{"formula": "CaV2Ga4", "sg": "I4/mmm, no. 139", "xc": "PET-OMAD-S (machine-learned potential)", "C44 [GPa]": 65.07, "ν (Hill average)": 0.233, "longitudinal sound velocity v_l (polycrystalline) [km s⁻¹]": 5.591, "isotropic aggregate V_S [km s⁻¹]": 3.299, "elastic-constant Debye temperature T_D [K]": 432.9}